Simulation summary

At the LDA level, the CdGeN₂(112̄0) surface (R3m) (thickness t = 10.0 Å) shows an electron affinity χ of 5.34 eV.